Calculated properties

With PBEsol, we obtain for Fr5BrClI3 (No. 2) (P1 configuration, 42% heteroatomic pairs) a formation energy from the elements of -1.70 eV per atom. Calculations on HfFeNiSi2 (No. 119) with RPA@r2SCAN (remark: doubtful: it includes the strain energy of another functional's geometry) yield a formation energy from the elements of -0.56 eV per atom.